Computed values

Compound  Symmetry  System  Functional  Remark  Result
bcc Fe  Im-3m  (110) surface, 9.8 Å film  DFT-PBE  -  DOS within ~0.2 eV of EF 1.128 states/eV per atom; spin polarisation of the electronic states near the Fermi level 22.66 %; maximum site-projected spin moment 2.441 Bohr magnetons
Cu₃Sn  P6₃/mmc, #194  -  WC  -  DOS within ~0.2 eV of EF 0.262 states/eV per atom
TiNbO4  Cmmm  -  vdW-DF  -  DOS within ~0.2 eV of EF 0.576 states/eV per atom
Ni3Sn  Pmmn  (100) surface, 4.3 Å film  DFT-PBE  -  DOS within ~0.2 eV of EF 1.552 states/eV per atom
(001) Pt2Mo-type VNi₂ surface  -  11.3 Å thick film  DFT-PBEsol  -  DOS within ~0.2 eV of EF 1.202 states/eV per atom
(001) B1 hafnium nitride surface  -  6.8 Å thick film  DFT-PBEsol  -  DOS within ~0.2 eV of EF 0.324 states/eV per atom
Rh  -  (110) film, about 8 Å thick, with Ni for the outermost Rh  DFT-PBEsol  -  DOS within ~0.2 eV of EF 1.694 states/eV per atom; spin polarisation of the electronic states near the Fermi level -10.39 %; maximum site-projected spin moment 0.716 Bohr magnetons
Ag₂NiSn  Pmn2₁, #31  -  DFT-PBEsol  -  DOS within ~0.2 eV of EF 0.466 states/eV per atom
CoPtGeSi  Pmn21  (100) surface, 7.0 Å film  DFT-r2SCAN  -  DOS within ~0.2 eV of EF 0.602 states/eV per atom
RbLi₄La  P6/mmm, #191  -  DFT-PBEsol  -  DOS within ~0.2 eV of EF 0.870 states/eV per atom
zirconium  -  (111) slab, about 10 Å thick, with titanium in place of the outermost zirconium  PW91  -  DOS within ~0.2 eV of EF 1.538 states/eV per atom; spin polarisation of the electronic states near the Fermi level 27.73 %; maximum site-projected spin moment 1.320 Bohr magnetons
(010) AuCuSb surface  Pmm2, #25  6.3 Å thick film  WC  -  DOS within ~0.2 eV of EF 0.535 states/eV per atom
Ni  -  (110) film, about 9 Å thick, with Pd for the outermost Ni  DFT-PBE  -  DOS within ~0.2 eV of EF 1.630 states/eV per atom; spin polarisation of the electronic states near the Fermi level -72.74 %; maximum site-projected spin moment 0.751 Bohr magnetons
PtPdSi2  Pmn21  (100) surface, 7.1 Å film  DFT (LDA)  -  DOS within ~0.2 eV of EF 0.392 states/eV per atom
Ni2GeSi  P21/m  (010) surface, 5.1 Å film  DFT-PBE  -  DOS within ~0.2 eV of EF 0.543 states/eV per atom
(111) face-centered cubic copper surface  -  8.4 Å thick film  DFT (LDA)  -  DOS within ~0.2 eV of EF 0.321 states/eV per atom
tantalum disulfide  R3̄m, #166  -  optB88-vdW  -  DOS within ~0.2 eV of EF 0.543 states/eV per atom
(100) Au₂InSb surface  P2₁/m, #11  11.2 Å thick film  DFT-PBE  doubtful  DOS within ~0.2 eV of EF 0.379 states/eV per atom
ZrSb  -  (001) slab, thickness: approx. 8 Å  DFT-PBE  -  DOS within ~0.2 eV of EF 0.553 states/eV per atom
(001) alpha-chromium surface  -  8.5 Å thick film  DFT (LDA)  doubtful  DOS within ~0.2 eV of EF 1.332 states/eV per atom
tungsten disilicide  -  (0001) slab, about 9 Å thick, with tin in place of the outermost silicon  DFT-r2SCAN  -  DOS within ~0.2 eV of EF 0.625 states/eV per atom
B20 NiSi  P213  (001) surface, 11.2 Å film  WC  -  DOS within ~0.2 eV of EF 0.347 states/eV per atom
(110) ZrTiSi₄ surface  F222, #22  4.3 Å thick film  optB88-vdW  doubtful  DOS within ~0.2 eV of EF 0.403 states/eV per atom
PdAuSn₈  -  (010) slab, about 12 Å thick, orientation given in the ordered crystal's axes, with indium in place of the outermost tin  DFT-r2SCAN  doubtful  DOS within ~0.2 eV of EF 0.434 states/eV per atom
ScHfCo₂  Fm3̄m, #225  -  BLYP  -  DOS within ~0.2 eV of EF 0.563 states/eV per atom; Fermi velocity averaged over the Fermi surface 4.326 10⁵ m/s; spin polarisation of the electronic states near the Fermi level 23.38 %; maximum site-projected spin moment 0.661 Bohr magnetons
(100) BaPtSi₃ surface  I4mm, #107  8.8 Å thick film  DFT-PBEsol  -  DOS within ~0.2 eV of EF 0.422 states/eV per atom
(110) FeCoPd₂ surface  Pmmm, #47  4.4 Å thick film  DFT-PBE  -  DOS within ~0.2 eV of EF 1.121 states/eV per atom; spin polarisation of the electronic states near the Fermi level -68.70 %; maximum site-projected spin moment 3.114 Bohr magnetons
Li2Zn  R3m  (11-20) surface, 7.1 Å film  PBE+D4  -  DOS within ~0.2 eV of EF 0.402 states/eV per atom
(112̄0) ZrTa₂C₃ surface  P3̄m1, #164  9.6 Å thick film  DFT (LDA)  -  DOS within ~0.2 eV of EF 0.360 states/eV per atom
CsRb₃  Fm3̄m, #225  -  DFT-PBEsol  -  DOS within ~0.2 eV of EF 0.957 states/eV per atom; Fermi velocity averaged over the Fermi surface 5.390 10⁵ m/s
CoPdSi₂  P2₁/m, #11  -  DFT-PBE  -  DOS within ~0.2 eV of EF 0.329 states/eV per atom
CaSn  Cmcm  -  DFT-PBEsol  -  DOS within ~0.2 eV of EF 0.504 states/eV per atom